Computed values

Calculations on a neutral titanium-site vacancy (V_Ti) in titanium hydride TiH (Fm-3m, cubic) (hydrogen-rich, 54 atoms/cell) with r2SCAN yield a defect formation enthalpy ΔHf of 1.0 eV.

With HSE03, we obtain for a neutral hafnium-site vacancy (V_Hf) in a sheet of ordered Hf0.5Zr0.5Se2 (24-atom host supercell) (remark: doubtful) a theoretical max. energy gap near EF of 1.095 eV and a M_tot per cell of 0.000 μ_B.

With MACE-MPA-0 (machine-learned potential), we obtain for Ga2AlN2Sb (Cm, monoclinic) a cell volume per atom of 18 Å³/atom.

Calculations on the (11-20) surface of w-BN (P6_3mc, hexagonal) (t_film = 3.8 Å) with PBE yield an IP of 6.2 eV.

With PBEsol, we obtain for the (11-20) surface of CoTe (P63/mmc) (7.9 Å film) a work function of 4.6 eV.

With PBE, we obtain for the (100) surface of VMoGe4 (P21/m) (12.6 Å film) a work function of 4.6 eV.

Calculations on the (100) surface of tetragonal GeAs (t_film = 13.1 Å) with PBE yield a nearest-neighbor distance averaged over all atoms of 2.517 Å, a slab thickness d between the centres of the outermost atoms of 11.08 Å and a shortest nearest-neighbor distance of 2.501 Å.

Calculations on a titanium-on-scandium substitution (Ti_Sc) in L12 ScAl3 (Ti doping level: 6.25%) with r2SCAN+D3(BJ) yield a density of states within about 0.4 eV of the Fermi energy of 0.299 states/eV per atom.

With r2SCAN+D3(BJ), we obtain for a 2D form of lead oxide PbO (Pmn2_1, orthorhombic) (1 layer thick) (remark: doubtful: it includes the strain energy of another functional's geometry) a formation energy of -1.2 eV atom⁻¹.

With r2SCAN+rVV10, we obtain for IrCu5Al6 (Pmmm) a density of states within about 0.4 eV of the Fermi energy of 0.217 states/eV per atom.

Calculations on a neutral nitrogen-site vacancy (V_N) in HfZrCN (P3m1, trigonal) (36-atom supercell, elemental reference states) with SevenNet-0 (machine-learned potential) yield a defect formation enthalpy ΔHf of 3.0 eV.

Calculations on HfZrSi2O8 (I-4m2, tetragonal) with PBEsol yield a cell volume per atom of 11 Å³/atom.

Experimentally, CdTe (F-43m) has a band gap of 1.56 eV (zincblende, 300 K). With revPBE, we obtain for zinc-blende CdTe (F-43m, cubic) a theoretical band gap of 0.7 eV.

Calculations on the (110) surface of Mo2Cr intermetallic (I4/mmm, tetragonal) (t_film = 6.5 Å) with PBEsol (remark: doubtful) yield a surface energy γ of 3.3 J m-2.

Calculations on an aluminum-on-cobalt substitution (Al_Co) in cobalt nickel sulfide CoNi2S4 (Fddd, orthorhombic) (1/4 substitution) with optB88-vdW (remark: doubtful: it includes the strain energy of another functional's geometry) yield a substitution energy of -0.9 eV.

With r2SCAN+rVV10, we obtain for the (0001) surface of Mg3Au intermetallic (P6_3/mmc, hexagonal) (t_film = 4.3 Å) (remark: doubtful: it includes the strain energy of another functional's geometry) a surface energy γ of 1.0 J m-2.